DFT results

HSE06 on r2SCAN geometries predicts that an O atom (bonded to 2 In and 1 Ga; 3.48 Å from the defect) at an O vacancy holding one H (charge -1; as H on metal; the missing O was bonded to 3 In and 1 Ga; nearest metals Ga at 1.5 Å, Zn at 1.9 Å, Ga at 2.2 Å, Zn at 3.2 Å and Ga at 3.3 Å) in amorphous form of InGaZnO4 (remark: such values missed their lab check; a learned potential made the glass; metals trap two of the electrons, and in HSE06 such forms are almost never as stable as charge +1) has a nuclear quadrupole coupling constant C_Q of ¹⁷O of 5.59 MHz.
transition-state theory on HSE06-D3(BJ)//r2SCAN+rVV10 predicts that the reaction O-SiH3* + N2O → O-SiH2(OH)* + N2 (oxidant's insertion; following O-H* + SiH3(NiPr2) → O-SiH3* + HNiPr2; the grafted Si is bonded to one O of the surface) on alpha-cristobalite SiO2 (101) surface, single silanol coverage 4.9 /nm² (1.63 nm² supercell) (remark: not checked against measurements) has a log10 of the reaction rate per free site in s⁻¹ from the gas at 1 Torr and 100 °C of -22.1, a log10 of the reaction rate per free site in s⁻¹ from the gas at 1 Torr and 200 °C of -16.7, a log10 of the reaction rate per free site in s⁻¹ from the gas at 1 Torr and 300 °C of -13.1, a log10 of the reaction rate per free site in s⁻¹ from the gas at 1 Torr and 400 °C of -10.6, a log10(k/s⁻¹) from the adsorbed state at 100 °C of -16.0 and a log10(k/s⁻¹) from the adsorbed state at 200 °C of -10.0.